Simulation summary

- α-cristobalite SiO2(101) with 4.9 single silanols per nm², C atom (in C7H13N2Zr; bonded to 3 H and N; one of 2 alike) of the adsorbed product of the step O-Zr(C5H5)(NMe2)2* + NH3 → O-Zr(C5H5)(NH2)(NMe2)* + HNMe2 (earlier: ZrCp(NMe2)3 binds at O-H and loses NMe2 as HNMe2), coverage 0.61 per nm²: PBEsol ΔSCF on r²SCAN+rVV10 geometries (remark: not checked against measurements; the product may have lower forms) core-level C 1s binding-energy shift (relative to C bonded to 3 H and N in gaseous ZrCp(NMe2)3) 0.45 eV
- bare Cu(111) slab, C atom (bonded to 3 H and C; 3.5 Å above the adsorbate-free surface's top heavy atom; one of 2 alike) of intact adsorbed dicobalt hexacarbonyl tert-butylacetylene, coverage 0.67 per nm²: PBEsol ΔSCF on r²SCAN+rVV10 geometries (remark: not checked against measurements; partly dissociated, with a bond stretched by over 18%) core-level C 1s binding-energy shift (relative to C bonded to 3 H and C in gaseous CCTBA, after adding the adsorbate-free surface's work function) -1.62 eV
- bare W(110) slab, C atom (bonded to 2 H, C and Ru, and to W of the surface) of intact adsorbed RuCpEt(CO)2, coverage 0.88 per nm²: r²SCAN ΔSCF on r²SCAN+rVV10 geometries (remark: not checked against measurements) core-level C 1s binding-energy shift (relative to C bonded to 2 H, C and Ru in gaseous RuCpEt(CO)2, after adding the adsorbate-free surface's work function) -0.52 eV, initial-state part of the C 1s shift (relative to C bonded to 2 H, C and Ru in gaseous RuCpEt(CO)2, after adding the adsorbate-free surface's work function) 1.96 eV, final-state (screening) part of the C 1s shift (relative to C bonded to 2 H, C and Ru in gaseous RuCpEt(CO)2, after adding the adsorbate-free surface's work function) -2.48 eV
- H-covered Ge(100)-p(2×1) with all dimers doubly occupied (one H per dimer Ge), C atom (in C6H18N3Zr; bonded to 3 H and N; one of 6 alike) of the adsorbed product of the step Ge-H* + Zr(NMe2)4 → Ge-Zr(NMe2)3* + HNMe2, coverage 0.78 per nm²: PBEsol ΔSCF on r²SCAN+rVV10 geometries (remark: not checked against measurements; the product may have lower forms) core-level C 1s binding-energy shift (relative to C bonded to 3 H and N in gaseous Zr(NMe2)4, a mean over 8 such atoms) 0.02 eV
- p(2×2)-O/Ir(111) (0.25 ML, fcc hollow), C atom (bonded to 2 C and 2 Co) of intact adsorbed dicobalt hexacarbonyl tert-butylacetylene, coverage 0.98 per nm²: RPBE ΔSCF on r²SCAN+rVV10 geometries (remark: not checked against measurements; at best metastable, as a reacted form is lower) core-level C 1s binding-energy shift (relative to C bonded to 2 C and 2 Co in gaseous CCTBA, after adding the adsorbate-free surface's work function) -1.04 eV
- fluorinated monoclinic HfO2(001), with 7.6 bridging F per nm², C atom (bonded to 3 H and C; C-C 1.54 Å) of intact adsorbed ZnEt2, coverage 0.95 per nm²: PBEsol ΔSCF on r²SCAN+rVV10 geometries (remark: not checked against measurements; one of several forms of this termination; the surface is metastable, as it has a lower form) core-level C 1s binding-energy shift (relative to C bonded to 3 H and C in gaseous ZnEt2) -0.52 eV
- La$_2$O$_3$(0001) (hexagonal, hydroxylated, 10.0 OH/nm²), C atom (in C6H19N3OTa; bonded to 3 H and N; one of 6 alike) of the adsorbed product of the step O-Ta(NMe2)4* + H2O → O-Ta(NMe2)3(OH)* + HNMe2 (earlier: Ta(NMe2)5 binds at O-H and loses NMe2 as HNMe2), coverage 0.83 per nm²: r²SCAN ΔSCF on r²SCAN+rVV10 geometries (remark: not checked against measurements; one of several forms of this termination; the surface is metastable, as it has a lower form; the product may have lower forms; a little less sure, as it converged slowly) core-level C 1s binding-energy shift (relative to C bonded to 3 H and N in gaseous Ta(NMe2)5) -1.47 eV, final-state (screening) part of the C 1s shift (relative to C bonded to 3 H and N in gaseous Ta(NMe2)5) -0.75 eV
- Si(100)-(2×1), with one Cl on each dimer atom, C atom (in CH3; bonded to 3 H, and to Si of the surface) of reacted Hf(MeCp)2Me(OMe) (split into C13H17ClHfO (with Cl from the slab, with no bond to the surface) and CH3 (on Si)), coverage 0.42 per nm²: HSE06 ΔSCF on r²SCAN+rVV10 geometries (remark: not checked against measurements; other products may be lower) core-level C 1s binding-energy shift (relative to C bonded to 3 H and Hf in gaseous Hf(MeCp)2Me(OMe)) 0.80 eV
- Ru(0001), with a quarter layer of O in hcp hollows (2×2), C atom (bonded to 3 H and Zn; one of 2 alike) of intact adsorbed ZnMe2, coverage 0.99 per nm²: r²SCAN ΔSCF on r²SCAN+rVV10 geometries (remark: not checked against measurements; at best metastable, as a reacted form is lower) core-level C 1s binding-energy shift (relative to C bonded to 3 H and Zn in gaseous ZnMe2, after adding the adsorbate-free surface's work function) -1.55 eV, initial-state part of the C 1s shift (relative to C bonded to 3 H and Zn in gaseous ZnMe2, after adding the adsorbate-free surface's work function) 1.01 eV, final-state (screening) part of the C 1s shift (relative to C bonded to 3 H and Zn in gaseous ZnMe2, after adding the adsorbate-free surface's work function) -2.56 eV
- hydroxylated β-Ga2O3(010), with 5.8 terminal OH and 5.8 bridging OH per nm², C atom (in C9H24HfN3; bonded to 3 H and N; one of 3 alike) of the adsorbed product of the step O-H* + Hf(NEtMe)4 → O-Hf(NEtMe)3* + HNEtMe, coverage 0.73 per nm²: PBEsol ΔSCF on r²SCAN+rVV10 geometries (remark: not checked against measurements; the product may have lower forms) core-level C 1s binding-energy shift (relative to C bonded to 3 H and N in gaseous Hf(NEtMe)4, a mean over 4 such atoms) -1.01 eV
- β-Si$_3$N$_4$(0001) (6.0 NH$_2$/nm², 6.0 NH/nm²), C atom (in C6H18N3Zr; bonded to 2 H, N and C; one of 2 alike) of the adsorbed product of the step N-Zr(NEtMe)3* + NH3 → N-Zr(NH2)(NEtMe)2* + HNEtMe (earlier: Zr(NEtMe)4 binds at N-H and loses NEtMe as HNEtMe), coverage 0.67 per nm²: r²SCAN ΔSCF on r²SCAN+rVV10 geometries (remark: not checked against measurements; the product may have lower forms) core-level C 1s binding-energy shift (relative to C bonded to 2 H, N and C in gaseous Zr(NEtMe)4) -1.53 eV, initial-state part of the C 1s shift (relative to C bonded to 2 H, N and C in gaseous Zr(NEtMe)4) -0.68 eV, final-state (screening) part of the C 1s shift (relative to C bonded to 2 H, N and C in gaseous Zr(NEtMe)4) -0.85 eV
- ordered Hf$_{0.5}$Zr$_{0.5}$O$_2$ (space group Pc), $\mathrm{Y_{Hf}}$–$\mathrm{C_{O}}$ center, polar orthorhombic phase, Hf and Zr in alternate (001) planes, charge +1, on the O site with 2 Zr at 2.04 to 2.16 Å and 1 Hf at 2.13 Å, atom: C with 2 O at 1.51 Å and 2 Zr at 2.12 to 2.24 Å, part of the defect: HSE06 ΔSCF on r²SCAN geometries (remark: such values missed their lab check) core-level C 1s binding-energy shift (relative to C on O's site at charge -2) 5.30 eV